DFT results

harmonic transition-state theory on optB88-vdW//rev-vdW-DF2 predicts that AlH2F_ad → AlH2_ad + F_ad on Al-terminated γ-TiAl (110) (remark: the same calculation in rev-vdW-DF2 missed its lab check on barriers; a bond is so stretched that an adsorbate may be little more than its pieces) has a 200 °C forward rate constant, log10(k/s⁻¹) of 7.3, a 300 °C forward rate constant, log10(k/s⁻¹) of 8.3 and a 400 °C forward rate constant, log10(k/s⁻¹) of 9.0.
harmonic transition-state theory on rev-vdW-DF2 gives bond scission in HCO* yielding CH* + O* on hexagonal MoSi2(10-11) terminated by Si atoms (remark: this method missed its lab check on barriers) a 200 °C forward rate constant, log10(k/s⁻¹) of 8.7, a 300 °C forward rate constant, log10(k/s⁻¹) of 9.5, a 400 °C forward rate constant, log10(k/s⁻¹) of 10.0 and a log₁₀(k_−1/s⁻¹), reverse step, per site with θ = 1 for each reacting adsorbate, T = 300 °C of 0.3.
harmonic transition-state theory on rev-vdW-DF2 predicts that the formation of ring-opened SiSiSi* from cyclo[SiSiSi]* on molybdenum (321) (remark: this method missed its lab check on barriers; an adsorbate's atoms are at most weakly bonded to each other; the saddle has no imaginary mode on a rigid slab) has a 200 °C forward rate constant, log10(k/s⁻¹) of 11.5, a 300 °C forward rate constant, log10(k/s⁻¹) of 11.7, a 400 °C forward rate constant, log10(k/s⁻¹) of 11.8 and a 300 °C reverse rate constant, log10(k/s⁻¹) of -1.5.
harmonic transition-state theory on r²SCAN+rVV10//rev-vdW-DF2 predicts that the reaction Ir(MeCp)(chd)* + O* → Ir(cyclo[C(CH2)CHCHCHCH])(chd)* + OH* on Ir(111) precovered with 7.4 O per nm² (1.61 nm² cell, chd: 1,3-cyclohexadiene) (remark: the same calculation in rev-vdW-DF2 missed its lab check on clean surfaces' barriers; an adsorbed state may be short-lived; may be too fast, as any rise to the separated fragments isn't counted) has a log10 k_fwd (s⁻¹ per site, unit coverages) at 200 °C of 0.9, a log10 k_fwd (s⁻¹ per site, unit coverages) at 300 °C of 3.1 and a log10 k_fwd (s⁻¹ per site, unit coverages) at 400 °C of 4.7.
harmonic transition-state theory on rev-vdW-DF2 predicts that the dissociation of SiH3N(C(CH3)(NCH3))(CH3)* into SiH2N(C(CH3)(NCH3))(CH3)* and H* on Ni/Si-terminated NiSi(111) (remark: this method missed its lab check on barriers; the barrier may be too low, as DFT didn't follow the whole path; it probably has a faster way to split) has a 200 °C forward rate constant, log10(k/s⁻¹) of 12.6, a 300 °C forward rate constant, log10(k/s⁻¹) of 12.7, a 400 °C forward rate constant, log10(k/s⁻¹) of 12.8, a log₁₀(k_−1/s⁻¹), reverse step, per site with θ = 1 for each reacting adsorbate, T = 300 °C of 5.8 and a log10 of the probability of reaction per surface impingement from the gas at 300 °C of 0.0.
harmonic transition-state theory on RPBE//rev-vdW-DF2 predicts that H loss from Ta(NH3)Cl2* to give Ta(NH2)Cl2* and H* on the N-terminated (10-11) facet of epsilon-TaN has a 200 °C forward rate constant, log10(k/s⁻¹) of 5.0, a 300 °C forward rate constant, log10(k/s⁻¹) of 6.3, a 400 °C forward rate constant, log10(k/s⁻¹) of 7.2 and a log₁₀(k_−1/s⁻¹), reverse step, per site with θ = 1 for each reacting adsorbate, T = 300 °C of -4.4.
harmonic transition-state theory on optB88-vdW//rev-vdW-DF2 predicts that cyclo[C(CH2CH3)(SiH3)CHCHCHCH]* to cyclo[C(CH2CH3)(SiH2)CHCHCHCH]* + H* over Ni-terminated δ-Ni2Si(100) (axes b < a < c) (remark: the same calculation in rev-vdW-DF2 missed its lab check on barriers; it probably has a faster way to split) has a 200 °C forward rate constant, log10(k/s⁻¹) of 13.0, a 300 °C forward rate constant, log10(k/s⁻¹) of 13.1, a 400 °C forward rate constant, log10(k/s⁻¹) of 13.1, a log₁₀(k_−1/s⁻¹), reverse step, per site with θ = 1 for each reacting adsorbate, T = 300 °C of 12.3 and a log10 of the probability of reaction per surface impingement from the gas at 300 °C of 0.0.
harmonic transition-state theory on RPBE//rev-vdW-DF2 predicts that the ring-opening step cyclo[CCHCHCHCH]* -> CHCHCHCHC* on the Ru(10-15) surface has a 200 °C forward rate constant, log10(k/s⁻¹) of 4.9, a 300 °C forward rate constant, log10(k/s⁻¹) of 6.3, a 400 °C forward rate constant, log10(k/s⁻¹) of 7.3 and a 300 °C reverse rate constant, log10(k/s⁻¹) of 5.0.
harmonic transition-state theory on optB88-vdW//rev-vdW-DF2 gives the elementary step Mo(NH3)F2* → Mo(NH2)F2* + H* on β-Mo2N(001) (Mo/N termination) (remark: the same calculation in rev-vdW-DF2 missed its lab check on barriers) a 200 °C forward rate constant, log10(k/s⁻¹) of 2.6, a 300 °C forward rate constant, log10(k/s⁻¹) of 4.3, a 400 °C forward rate constant, log10(k/s⁻¹) of 5.5 and a log₁₀(k_−1/s⁻¹), reverse step, per site with θ = 1 for each reacting adsorbate, T = 300 °C of -0.4.
harmonic transition-state theory on r²SCAN+rVV10//rev-vdW-DF2 gives the reaction RuF* → Ru* + F* on Ru/Si-terminated CsCl-type RuSi(110) (remark: the same calculation in rev-vdW-DF2 missed its lab check on barriers) a 200 °C forward rate constant, log10(k/s⁻¹) of 3.7, a 300 °C forward rate constant, log10(k/s⁻¹) of 5.2, a 400 °C forward rate constant, log10(k/s⁻¹) of 6.3 and a log₁₀(k_−1/s⁻¹), reverse step, per site with θ = 1 for each reacting adsorbate, T = 300 °C of 5.7.
harmonic transition-state theory on r²SCAN+rVV10//rev-vdW-DF2 predicts that CH3NCH2(ads) → CH3NCH(ads) + H(ads) on Si-terminated Mo3Si(110) (remark: the same calculation in rev-vdW-DF2 missed its lab check on barriers) has a 200 °C forward rate constant, log10(k/s⁻¹) of 6.3, a 300 °C forward rate constant, log10(k/s⁻¹) of 7.6, a 400 °C forward rate constant, log10(k/s⁻¹) of 8.5, a log₁₀(k_−1/s⁻¹), reverse step, per site with θ = 1 for each reacting adsorbate, T = 300 °C of 9.6 and a log10 of the probability of reaction per surface impingement from the gas at 300 °C of 0.0.
harmonic transition-state theory on rev-vdW-DF2 gives the reaction CH3C(CH)NH2* → CH3C(C)NH2* + H* on Co(0001) (remark: this method missed its lab check on barriers) a 200 °C forward rate constant, log10(k/s⁻¹) of 9.4, a 300 °C forward rate constant, log10(k/s⁻¹) of 10.1, a 400 °C forward rate constant, log10(k/s⁻¹) of 10.6 and a log₁₀(k_−1/s⁻¹), reverse step, per site with θ = 1 for each reacting adsorbate, T = 300 °C of 8.6.
harmonic transition-state theory on rev-vdW-DF2 gives ScCl3* → ScCl2* + Cl* on Sc-precovered Al/Sc-terminated Al3Sc(111) (10.3 Sc/nm²) (1.16 nm² cell) (remark: this method missed its lab check on clean surfaces' barriers; it may split as it lands; may be too fast, as any rise to the separated fragments isn't counted) a 200 °C forward rate constant, log10(k/s⁻¹) of 8.3, a 300 °C forward rate constant, log10(k/s⁻¹) of 9.1 and a 400 °C forward rate constant, log10(k/s⁻¹) of 9.6.
harmonic transition-state theory on rev-vdW-DF2 predicts that the reaction Ni(EtCp)* + H* → Ni* + EtCpH* on Ni(111) (EtCpH: 1-ethylcyclopentadiene) (remark: this method missed its lab check on barriers; only an estimate, as no saddle converged) has a log10 k_fwd (s⁻¹ per site, unit coverages) at 200 °C of -0.6, a log10 k_fwd (s⁻¹ per site, unit coverages) at 300 °C of 1.8, a log10 k_fwd (s⁻¹ per site, unit coverages) at 400 °C of 3.5 and a log₁₀(k_−1/s⁻¹), reverse step, per site with θ = 1 for each reacting adsorbate, T = 300 °C of 10.5.
harmonic transition-state theory on r²SCAN+rVV10//rev-vdW-DF2 predicts that the bond scission of adsorbed SiICH2CHCH2 that gives CH2CHCH2* and SiI* on the Si-terminated (111) surface of NiSi2 (remark: the same calculation in rev-vdW-DF2 missed its lab check on barriers; no saddle, as the path falls straight to the products) has a 200 °C forward rate constant, log10(k/s⁻¹) of 6.0, a 300 °C forward rate constant, log10(k/s⁻¹) of 7.4, a 400 °C forward rate constant, log10(k/s⁻¹) of 8.5 and a log₁₀(k_−1/s⁻¹), reverse step, per site with θ = 1 for each reacting adsorbate, T = 300 °C of 11.0.
harmonic transition-state theory on rev-vdW-DF2 predicts that the reaction Ni(EtCp)2* → Ni(cyclo[C(CHCH3)CHCHCHCH])(EtCp)* + H* on Al/Ni-terminated NiAl(110) precovered with 12.2 Al per nm² (1.64 nm² cell) (remark: this method missed its lab check on clean surfaces' barriers; may be too fast, as any rise to the separated fragments isn't counted) has a 200 °C forward rate constant, log10(k/s⁻¹) of 2.4, a 300 °C forward rate constant, log10(k/s⁻¹) of 4.2, a 400 °C forward rate constant, log10(k/s⁻¹) of 5.6 and a log10 of the probability of reaction per surface impingement from the gas at 300 °C of -2.0.
harmonic transition-state theory on optB88-vdW//rev-vdW-DF2 gives the reaction Ti(CH3CH(CH3)O)3* → Ti(CH3CH(CH3)O)2* + CH3CH(CH3)O* on Si-terminated C54-TiSi2(111) (remark: the same calculation in rev-vdW-DF2 missed its lab check on barriers; no saddle was found on the path) a 200 °C forward rate constant, log10(k/s⁻¹) of 2.3, a 300 °C forward rate constant, log10(k/s⁻¹) of 4.1, a 400 °C forward rate constant, log10(k/s⁻¹) of 5.3 and a log₁₀(k_−1/s⁻¹), reverse step, per site with θ = 1 for each reacting adsorbate, T = 300 °C of 9.1.
harmonic transition-state theory on optB88-vdW//rev-vdW-DF2 gives scission of surface-bound Ti(NH2)I3 into surface-bound TiI3 and NH2 on the N/Ti termination of TiN(100) (remark: the same calculation in rev-vdW-DF2 missed its lab check on barriers) a 200 °C forward rate constant, log10(k/s⁻¹) of -3.6, a 300 °C forward rate constant, log10(k/s⁻¹) of -0.6, a 400 °C forward rate constant, log10(k/s⁻¹) of 1.5 and a log₁₀(k_−1/s⁻¹), reverse step, per site with θ = 1 for each reacting adsorbate, T = 300 °C of 10.8.
harmonic transition-state theory on rev-vdW-DF2 predicts that scission of surface-bound Al(CH3)2Cl into surface-bound Al(CH3)Cl and CH3 on the Al/Rh termination of RhAl(110) (remark: this method missed its lab check on barriers) has a 200 °C forward rate constant, log10(k/s⁻¹) of 12.8, a 300 °C forward rate constant, log10(k/s⁻¹) of 12.7, a 400 °C forward rate constant, log10(k/s⁻¹) of 12.7, a log₁₀(k_−1/s⁻¹), reverse step, per site with θ = 1 for each reacting adsorbate, T = 300 °C of 10.7 and a log10 of the probability of reaction per surface impingement from the gas at 300 °C of 0.0.
harmonic transition-state theory on rev-vdW-DF2 gives the elementary step Rh(C2H4)(acac)* → Rh(C2H4)* + acac* over the Rh(211) slab (acac: acetylacetonate) (remark: this method missed its lab check on barriers) a 200 °C forward rate constant, log10(k/s⁻¹) of 9.9, a 300 °C forward rate constant, log10(k/s⁻¹) of 10.5, a 400 °C forward rate constant, log10(k/s⁻¹) of 10.9 and a log₁₀(k_−1/s⁻¹), reverse step, per site with θ = 1 for each reacting adsorbate, T = 300 °C of 6.7.
harmonic transition-state theory on RPBE//rev-vdW-DF2 predicts that the reaction Al(N(CH3)2)(C2H5)* → Al(C2H5)* + N(CH3)2* on Al-terminated Al3Ti(110) has a 200 °C forward rate constant, log10(k/s⁻¹) of 6.5, a 300 °C forward rate constant, log10(k/s⁻¹) of 7.7, a 400 °C forward rate constant, log10(k/s⁻¹) of 8.6 and a log₁₀(k_−1/s⁻¹), reverse step, per site with θ = 1 for each reacting adsorbate, T = 300 °C of 7.9.
harmonic transition-state theory on RPBE//rev-vdW-DF2 gives the decomposition HCO* → CH* + O* over MnP-structured RhSi (011), Si termination, axes b < a < c a 200 °C forward rate constant, log10(k/s⁻¹) of 0.3, a 300 °C forward rate constant, log10(k/s⁻¹) of 2.6, a 400 °C forward rate constant, log10(k/s⁻¹) of 4.2 and a log₁₀(k_−1/s⁻¹), reverse step, per site with θ = 1 for each reacting adsorbate, T = 300 °C of 7.9.
harmonic transition-state theory on rev-vdW-DF2 gives the reaction cyclo[C(CH2CH3)CH2CH2CHCH]* → EtCpH* + H* on Si-terminated IrSi(011) (axes b < a < c) (EtCpH: 1-ethylcyclopentadiene) (remark: this method missed its lab check on barriers) a 200 °C forward rate constant, log10(k/s⁻¹) of 3.2, a 300 °C forward rate constant, log10(k/s⁻¹) of 4.9, a 400 °C forward rate constant, log10(k/s⁻¹) of 6.2 and a log₁₀(k_−1/s⁻¹), reverse step, per site with θ = 1 for each reacting adsorbate, T = 300 °C of 4.0.
harmonic transition-state theory on rev-vdW-DF2 gives W(CH3)6* → W(CH3)5* + CH3* on W(110) (remark: this method missed its lab check on barriers) a 200 °C forward rate constant, log10(k/s⁻¹) of 11.7, a 300 °C forward rate constant, log10(k/s⁻¹) of 11.8, a 400 °C forward rate constant, log10(k/s⁻¹) of 11.8, a log₁₀(k_−1/s⁻¹), reverse step, per site with θ = 1 for each reacting adsorbate, T = 300 °C of -24.0 and a log10 of the probability of reaction per surface impingement from the gas at 300 °C of 0.0.
harmonic transition-state theory on optB88-vdW//rev-vdW-DF2 predicts that the reaction Al(N(CH3)2)2(Cp)* → Al(N(CH3)2)2* + (Cp)* on Al-terminated θ-CuAl2(001) (remark: the same calculation in rev-vdW-DF2 missed its lab check on barriers) has a 200 °C forward rate constant, log10(k/s⁻¹) of 5.9, a 300 °C forward rate constant, log10(k/s⁻¹) of 7.1, a 400 °C forward rate constant, log10(k/s⁻¹) of 7.9, a log₁₀(k_−1/s⁻¹), reverse step, per site with θ = 1 for each reacting adsorbate, T = 300 °C of 5.0 and a log10 of the probability of reaction per surface impingement from the gas at 300 °C of 0.0.
harmonic transition-state theory on optB88-vdW//rev-vdW-DF2 gives the bond scission of adsorbed Ta(CH3)4Cl that gives Ta(CH3)3Cl* and CH3* on the Al-terminated (110) surface of Al3Ta (remark: the same calculation in rev-vdW-DF2 missed its lab check on barriers; the barrier may be too low, as DFT didn't follow the whole path) a 200 °C forward rate constant, log10(k/s⁻¹) of 12.7, a 300 °C forward rate constant, log10(k/s⁻¹) of 12.7, a 400 °C forward rate constant, log10(k/s⁻¹) of 12.8 and a log₁₀(k_−1/s⁻¹), reverse step, per site with θ = 1 for each reacting adsorbate, T = 300 °C of 2.4.
harmonic transition-state theory on r²SCAN+rVV10//rev-vdW-DF2 gives the surface reaction NO(ads) → N(ads) + O(ads) on Al/Ir-terminated IrAl(110) (remark: the same calculation in rev-vdW-DF2 missed its lab check on barriers) a 200 °C forward rate constant, log10(k/s⁻¹) of 7.7, a 300 °C forward rate constant, log10(k/s⁻¹) of 8.4, a 400 °C forward rate constant, log10(k/s⁻¹) of 8.9 and a log₁₀(k_−1/s⁻¹), reverse step, per site with θ = 1 for each reacting adsorbate, T = 300 °C of -7.2.
harmonic transition-state theory on rev-vdW-DF2 predicts that Al(CH3CH(CH2)CH3)F2* → Al(CH3CH(CH2)CH3)F* + F* on the Al-terminated RuAl(100) surface (remark: this method missed its lab check on barriers) has a 200 °C forward rate constant, log10(k/s⁻¹) of 1.8, a 300 °C forward rate constant, log10(k/s⁻¹) of 3.7, a 400 °C forward rate constant, log10(k/s⁻¹) of 5.1, a log₁₀(k_−1/s⁻¹), reverse step, per site with θ = 1 for each reacting adsorbate, T = 300 °C of 10.3 and a log10 of the probability of reaction per surface impingement from the gas at 300 °C of 0.0.